Calculated properties

Calculations on Rh5Zn4Si (P4/mmm) with PBEsol yield an incompressibility of 209 GPa.
With PBEsol, we obtain for Ti2CoNiSi2(010) surface (Pmc21, orthorhombic) (20.7 Å thick film) a workfunction of 3.78 eV.
With HSE06, we obtain for CsAgSnCl6(11-20) surface (P312, trigonal) (10.2 Å thick film) a theoretical lowest direct band-gap energy E_dir of 2.685 eV.
Calculations on a (001) film of LaSn (about 13 Å thick, with Ba for the outermost La) with HSEsol yield a theoretical bandgap of 0.00 eV.
Calculations on a neutral Rh vacancy (next to 2 Pd, 8 Rh and 2 Ru) in RuRh6Pd (P4/mmm) (32-atom cell) with v2-sregTM yield a N(E) within ~0.4 eV of E_F of 1.282 states/eV per atom.
With PBEsol, we obtain for the (110) surface of Ti2Ga3 (P4/m) (8.8 Å film) a N(E) within ~0.2 eV of E_F of 0.904 states/eV per atom.
With r2SCAN+SOC, we obtain for the point defect Sc(i)^{0} in Sc3Cu6Ga5 (C2/m, monoclinic) (28-atom cell, μ_i = μ_i(pure element)) (remark: doubtful: it includes the strain energy of another functional's geometry) a formation energy of 1.02 eV.
With PBEsol, we obtain for Mn3B4 (Immm, orthorhombic) a heat of formation of -0.46 eV/atom. In experiments on it, the formation enthalpy is -236.4 kJ/mol (orthorhombic, 298 K).
With HSE06, we obtain for the point defect Zr(Fe)^{0} in ZrFe4Al8 (I4/mmm, tetragonal) (26-atom simulation cell) a N(E) within ~0.4 eV of E_F of 0.321 states/eV per atom, a spin polarization around the Fermi energy of -10.05 %, a total magnetization of the cell of 12.52 μB and a maximum local spin moment of 2.452 μB.
Calculations on a (11-20)-cut slab of Y4PdCu2Zn (roughly 7 Å in thickness, corresponding to a {110} face of the cubic parent) with LDA yield a workfunction of 2.91 eV.
Calculations on the point defect V(Zn)^{0} in K2ZnTe2 (C2/c, monoclinic) (30-atom simulation cell) with r2SCAN yield an average outward displacement of the defect's nearest neighbors of 0.056 Å and a displacement d_max of the most displaced host atom of 0.212 Å.
With HISS, we obtain for Fe4CoSi(101) surface (P4/mmm, tetragonal) (10.6 Å thick film) a N(E) within ~0.2 eV of E_F of 0.194 states/eV per atom, a spin polarization around the Fermi energy of 15.17 % and a maximum local spin moment of 3.262 μB.